DFT results

At the r²SCAN level, Fe5Ni4 (space group I4/mmm) shows a formation energy per atom of -0.1 eV/atom.
At the r²SCAN level, In2Y4O9 (space group P21/c) shows a modulus of rigidity of 50 GPa and a Young's modulus (Y) of 126 GPa.